Calculated properties

Formula & Space group & Case & Method & Remark & Result \\
\hline
reduced-density amorphous InGaZnO₄ (ρ = 5.53 g cm⁻³) & - & O atom (neighbours Zn at 2.03 Å (which has 4 O), In at 2.12 Å (5 O), Zn at 2.15 Å (5 O), In at 2.16 Å (6 O); 4.91 Å from the defect) at an O vacancy (charge +1; the missing O was bonded to 1 Ga and 2 Zn; nearest metals Ga at 1.8 Å, Zn at 1.9 Å, Zn at 2.2 Å, Zn at 3.2 Å and Zn at 3.5 Å) & LAK on r2SCAN geometries & not checked against measurements; a learned potential made the glass; this form is never the stable one in HSE06 & A_iso(¹⁷O) -69.0 MHz; ¹⁷O hyperfine principal value (smallest in magnitude) -54.0 MHz; ¹⁷O hyperfine principal value (intermediate in magnitude) -55.0 MHz; largest-magnitude principal value of the ¹⁷O hyperfine tensor -99.0 MHz \\
alpha-gold monoselenide & C2/m & r2SCAN-relaxed structure, b < c < a & r2SCAN + Boltzmann transport with a constant mean free path & this method missed its lab check; without dispersion, so weakly bound layers or chains may lie too far apart; the bands' parts of the mean Hall coefficient nearly cancel, so unequal scattering could change even its sign; so anisotropic that a polycrystal's value can lie far from the mean; numerically unsure, as it hardly conducts in one direction & apparent carrier conc. n_Hall at 295 K (from magnitude of avg. RH) 0.625 ×10²² cm⁻³ \\
niobium & Im3̄m & off-center substitutional H at the Nb site & r2SCAN + defect scattering theory & - & specific residual resistivity (dilute limit) 4.96 μΩ cm per at.% \\
product complex of the gas-phase protolysis CoCp2 + N2H4 → Co(NH2NH)Cp + CpH & - & doublet spin state & PW6B95-D3(BJ)//ωB97X-D3(BJ) & not checked against measurements & enthalpy change from the free reactants at 298 K 79.6 kJ/mol \\
the gas-phase ligand exchange Cu(iPr-amd) + Zn(C2H5)2 → Cu(C2H5) + Zn(iPr-amd)(C2H5) & - & iPr-amd: N,N'-diisopropylacetamidinate & ωB97X-D3(BJ) & - & r(Cu–N) of the reacting bond in the first reactant 2.02 Å; Mayer bond order of the reacting Cu-N bond in the first reactant 0.97; Hirshfeld charge q_Cu in reactant 1 0.36 e; length of the reacting Zn–C bond in the second reactant 1.96 Å; MBO of the reacting Zn–C bond in reactant 2 0.97; Hirshfeld atomic charge q(Zn) in the second reactant 0.48 e \\
SiH4 adsorbed on GaN(10-10), with one NH2 on each top Ga and one H on each top N & - & coverage 1.01 per nm², intact & r2SCAN+rVV10 & - & net atoms-in-molecules (Bader) charge on the adsorbate -0.02 e; vacuum level shift upon adsorption 0.11 eV \\
gas-phase dissociation SnH(OMe)2 → Sn(OMe)2 + H & - & - & CCSD(T)//ωB97X-D3(BJ) & not checked against measurements & bond cleavage energy at 0 K 0.86 eV \\
an isolated pair of neutral Ar and W atoms & - & lowest electronic state found, relative to the separate atoms & scalar-relativistic r2SCAN & not checked against measurements & pair interaction energy at an interatomic distance of 0.7 Å 586.6 eV; pair interaction energy at an interatomic distance of 0.8 Å 357.7 eV; pair interaction energy at an interatomic distance of 0.9 Å 222.2 eV \\
amorphous In-Ga oxide (In:Ga = 1:1) & - & O atom (bonded to 2 In and 1 Ga; 3.55 Å from the defect) at interstitial H (charge +1; as a hydroxyl; nearest metals In at 2.6 Å, Ga at 2.8 Å, In at 2.8 Å, Ga at 3.0 Å and Ga at 3.0 Å) & r2SCAN & not checked against measurements; a learned potential made the glass; without the cell's charged background, about 0.2 eV higher per unit of positive charge; with the core hole its sign may differ & O 1s BE shift (initial state only) vs. mean O BE of the defect-free film -0.04 eV; O 1s BE shift (initial state only, same atom, defective minus pristine) -0.01 eV \\
dissociative attachment process e + C₂F₅CN → F + CF₂CF₂CN⁻ in the gas phase & - & parent molecule: pentafluoropropionitrile & ωB97M-V//ωB97X-D3(BJ) & not checked against measurements & thermochemical threshold at 0 K 2.97 eV \\
[Zn(NH₃)₅]²⁺ dissolved in water & - & trig. bipyramidal, 2S + 1 = 1 & B3LYP-D4/C-PCM with no outer waters & - & shortest bond length from Zn to ammonia 2.102 Å; longest bond length from Zn to ammonia 2.232 Å \\
H₂ adsorbed on an amorphous Si₃N₄ surface carrying 4.3 NH₂ and 4.3 NH groups per nm² & - & non-dissociative adsorption, θ = 0.86 nm⁻² & ωB97M-V//r2SCAN+rVV10 & not checked against measurements; one small patch, and a learned potential made the glass; the surface is metastable, as it has a lower form & ΔE_ads (negative means binding) -0.12 eV \\
SiCl4 adsorbed on Co(0001) & - & - & rev-vdW-DF2 & this method missed its lab check on binding energies & ΔG_ads (harmonic approximation, 200 °C, 10 Pa) 0.74 eV; ΔG_ads (harmonic approximation, 300 °C, 10 Pa) 0.97 eV; ΔG_ads (harmonic approximation, 400 °C, 10 Pa) 1.20 eV \\
gas-phase silylation reaction HfI₄ + Si₂H₆ → Hf(SiH₃)I₃ + SiH₃I & - & - & PBE0-D3(BJ)//ωB97X-D3(BJ) & not checked against measurements & enthalpy change from reactants to products at 298 K 111.7 kJ/mol \\
ScPdGa & Pnma & r2SCAN structure, axes b < a < c & PBEsol & - & specific Sharvin conductance, (111) plane 0.599 ×10¹⁵ S/m² \\
CH₂CH* dissociation into CH₂* and CH* on Mo(321) & - & - & r2SCAN+rVV10//rev-vdW-DF2 & the same calculation in rev-vdW-DF2 missed its lab check; the barrier may be too low, as DFT didn't follow the whole path & Ea from the adsorbed reactant 0.85 eV \\
ditungsten carbide & P3̄1m & Si diffusion via vacancies, replacing tungsten, with a tungsten-site vacancy as its partner & r2SCAN & not checked against measurements & Eb(solute–vacancy), with Eb > 0 for attraction 1.11 eV \\
second intermediate in the aqueous cleavage of the Si-C bond of SiF3-CH3 (a cluster model of a low-k organosilicate) by F⁻ with NH4⁺ & - & 3 further explicit waters, etchant at 1 mol/L, its parts already together, associative path; at this point: adduct & B3LYP-D4/C-PCM & - & Si(central)–C(leaving) bond length 1.899 Å; new Si–O bond length 2.054 Å; new bond–leaving group bond angle 89 degrees \\
gas-phase reaction AlBr3 + HF → AlFBr2 + HBr & - & - & transition-state theory on ωB97M(2)//PBE0-D3(BJ) & not checked against measurements; the saddle lies below the separated products; the reactants first form a complex; the barrier from the reactants' complex may be much higher & log10 of the effective first-order rate constant in s⁻¹ for 100 Pa of coreactant at 200 °C 6.2; log10 of the effective first-order rate constant in s⁻¹ for 100 Pa of coreactant at 300 °C 5.6; log10 of the effective first-order rate constant in s⁻¹ for 100 Pa of coreactant at 400 °C 5.3 \\
amorphous Al2O3 with 7.2 OH per nm² & - & reaction [C2H3O2]* + AlMe3 → Me* + [C2H3O2]AlMe2* (AlMe3 = trimethylaluminium) at a full inhibitor layer of acetic acid (bound by AcOH + OH* → C2H3O2* + H2O; 5.4 per nm²), 1.11 nm² cell & ωB97M-V//r2SCAN+rVV10 & not checked against measurements; from a constrained structure, not a true saddle; one patch of a glass that a learned potential made; the reference layer relaxed to a lower form; the slab has a lower form & TS energy relative to separated reactants 0.65 eV; ΔE‡ (from the adsorbed state) 2.00 eV \\
bixbyite In2O3 & Ia-3 & vacancy of In next to interstitial H, charge -1, spin 1/2, on the In site with 6 O at a mean 2.19 Å, about C1 symmetry, nucleus: In with 6 O at 2.06 to 2.29 Å, 2.29 Å from the atom with the most spin & HSE06 & this charge is never the stable one; the isotropic part lacks core polarization & indium-115 isotropic HFC constant -53.8 MHz; ¹¹⁵In dipolar hyperfine coupling T (A∥ = A_iso + 2T) -2.07 MHz \\
Si(100)-(2×1) with two Cl per dimer, one on each dimer atom & - & reaction MoO2Cl2 → MoOCl* + O* + Cl* (in which further bonds part too, opening one of the surface's Si-Si bonds, with one of its O inserted into a bond of the surface), surface cell area 1.18 nm², p = 10 Pa & transition-state theory on HSE06-D3(BJ)//r2SCAN+rVV10 & r2SCAN+rVV10 missed its lab check on sticking probabilities; a lower path may exist; a structure isn't fully relaxed; its electronic state is in doubt; other bonds change too; the saddle may be that of another motion; with estimated vibrations & base-10 logarithm of the unimolecular rate constant from the adsorbed state in s⁻¹ at 250 °C 0.8 \\
dihafnium silicide & I4/mcm & vacancy-mediated Hf self-diffusion jump, 3.3 Å hop along (-0.31, 0, -0.5) in fractional coordinates & LAK + a wind-force scattering model & the same calculation in r2SCAN missed its lab check; its sign is often wrong in transition metals & wind effective valence times resistivity, K, with the current parallel to the atomic jump (negative sign for a wind force along the electron flow) -96 μΩ-cm \\
a-InGaO (In:Ga = 1:5) & - & In atom (bonded to 6 O; 2.57 Å from the defect) at interstitial H (charge +1; as a hydroxyl; nearest metals In at 2.4 Å, Ga at 2.5 Å, In at 2.6 Å, Ga at 3.0 Å and Ga at 3.4 Å) & HSE06 on r2SCAN geometries & such values missed their lab check, which had only other elements; a learned potential made the glass & ¹¹⁵In NQCC (C_Q) 168 MHz \\